Simulation summary

Pt$_{2}$ZrSr in #123, (110) surface plane, 4.8 Å thick | DFT-HSE06 (remark: doubtful: it includes the strain energy of another functional's geometry) | surface energy 0.9 J/m²
Mo$_{10}$Nb$_{5}$Zr in #141, dopants on mutually distant sites | DFT-r2SCAN | shortest distance between the two Zr atoms 5.564 Å
InSeF in C2/m | HSE06+D3 | calculated band gap 2.2 eV
MoWSSe$_{3}$ in #25, neutral $\mathrm{S_{Se}}$ (site 2 of 3), calculated in a cell of 48 atoms | r2SCAN+rVV10 | mean outward shift of the defect site's first shell of neighbours -0.020 Å | largest shift of a host atom 0.031 Å
Rb$_{3}$CsBr$_{4}$F$_{4}$ in #38 | DFT-PBEsol | mean electronic relative permittivity 2.892 | long-wavelength refractive index (mean over directions) 1.701
Sn$_{2}$GeS$_{2}$Se$_{4}$ in #156, $\mathrm{Ga_{Sn}}$ (next to 3 S and 3 Se), substituted fraction x = 1/8 | HSE06+D3(BJ) (remark: doubtful: it includes the strain energy of another functional's geometry) | substitution energy 0.7 eV
La2Se3 in P21/m, As substituting for Se (4-fold site), 1 in 24 | r2SCAN+rVV10 | calculated widest gap near the Fermi level 0.669 eV | calculated gap between filled and empty levels 0.669 eV [measured: undoped La2Se3 (I-43d): band gap = 2.3 eV]
AgAl in Fd-3m | LDA (VWN) | density of states within about 0.2 eV of the Fermi level 0.305 states/eV per atom
MoTa$_{2}$ in #139 | DFT-PBEsol | calculated band gap 0.0 eV
Sc$_{8}$Si$_{3}$Te$_{4}$Se in #166, $\mathrm{Mo_{Sc}}$ (next to 3 Si and 3 Te), substituted fraction x = 1/16 | DFT-r2SCAN | substitution energy 3.0 eV
Ga3Al5P5Sb3 in Pmm2, B substituting for Al (site 2 of 5), 1 in 10 | r2SCAN+rVV10 | substitution energy 1.8 eV
In2B2PAs3 in Cm | DFT-PBEsol | formation energy 0.2 eV per atom
GaIrGe$_{2}$ in #63, (110) surface plane, 10.7 Å thick | DFT (LDA) | work function 4.7 eV
ScBaO$_{3}$ in #221, $\mathrm{Hf_{Sc}}$, substituted fraction x = 1/8 | AM05 | density of states within about 0.4 eV of the Fermi level 0.936 states/eV per atom
Al$_{5}$Mo in #167, $\mathrm{Zr_{Mo}}$, substituted fraction x = 1/8 | DFT-HSE06 | density of states within about 0.4 eV of the Fermi level 0.179 states/eV per atom
Al$_{2}$Na$_{2}$SSe$_{3}$ in #5, neutral $\mathrm{V_{Se}}$ (site 2 of 2), relative to the pure elements, supercell of 48 atoms | DFT-r2SCAN | formation energy 3.3 eV
SnCdCu$_{2}$SSe$_{3}$ in #8, $\mathrm{As_{Se}}$ (site 2 of 2), substituted fraction x = 1/12 | DFT-HSE06 | calculated widest gap near the Fermi level 0.541 eV | calculated gap between filled and empty levels 0.000 eV
A15 RhNb$_{3}$, $\mathrm{Sb_{Nb}}$, substituted fraction x = 1/24 | r2SCAN+SOC | density of states within about 0.4 eV of the Fermi level 0.795 states/eV per atom
CoRh$_{2}$Fe in #119, (100) surface plane, 3.6 Å thick | MACE-MPA-0 (machine-learned potential) | surface energy 2.1 J/m²
Sc$_{2}$Mg$_{3}$SiO$_{8}$ in #8, neutral $\mathrm{V_{Mg}}$ (site 2 of 3), relative to the pure elements, supercell of 28 atoms | DFT-r2SCAN | formation energy 9.1 eV
NbTaC$_{2}$ in #129, (100) surface plane, 7.9 Å thick | r2SCAN+SOC | density of states within about 0.2 eV of the Fermi level 0.398 states/eV per atom
Al$_{2}$Ga$_{3}$Y in #164, (11$\bar{2}$0) surface plane, 6.8 Å thick | r2SCAN+SOC (remark: doubtful: it includes the strain energy of another functional's geometry) | surface energy 1.0 J/m²
Ga$_{8}$As$_{5}$Sb$_{3}$ in #25, neutral $\mathrm{V_{As}}$ (site 3 of 4), calculated in a cell of 32 atoms | DFT-r2SCAN | mean outward shift of the defect site's first shell of neighbours -0.094 Å | largest shift of a host atom 0.298 Å
GaIn$_{6}$N$_{2}$As$_{5}$ in #160, neutral $\mathrm{Ga_{i}}$, relative to the pure elements, supercell of 42 atoms | DFT-HSE06 (remark: doubtful: it includes the strain energy of another functional's geometry) | formation energy -0.2 eV
YLaSeS in #160, (11$\bar{2}$0) surface plane, 12.1 Å thick | DFT (LDA) (remark: doubtful: it includes the strain energy of another functional's geometry) | surface energy 1.2 J/m²
Mn2Fe9Co5 in P4/mmm, Au substituting for Co (site 3 of 3), 1 in 10 | MACE-MPA-0 (machine-learned potential) | substitution energy 1.3 eV
MnHfSb2 in P-3m1, (10-10) surface, 3.4 Å film | DFT-HSE06 | net magnetic moment 0.7 μB per atom
CuAgYCa in #216 | r2SCAN+rVV10+SOC | density of states within about 0.4 eV of the Fermi level 0.661 states/eV per atom
Al$_{2}$SrBa in #63 | r2SCAN+rVV10 (remark: doubtful: it includes the strain energy of another functional's geometry) | formation energy -0.2 eV per atom
wakefieldite (yttrium orthovanadate), $\mathrm{Sn_{V}}$, substituted fraction x = 1/6 | DFT-PBEsol | substitution energy 6.8 eV
Ruddlesden–Popper Ti$_{2}$Sr$_{3}$O$_{7}$, $\mathrm{P_{O}}$ (site 1 of 3), substituted fraction x = 1/28 | HISS | calculated widest gap near the Fermi level 2.037 eV | calculated gap between filled and empty levels 2.037 eV | net spin moment of the cell 1 μB | largest spin moment on one atom 0.477 μB [measured: undoped Ti2Sr3O7 (layered perovskite, I4/mmm): band gap = 3.2 eV]
BaRu2Ge2 in Fddd, (010) surface, 15.7 Å film | DFT-r2SCAN | surface energy 1.6 J/m²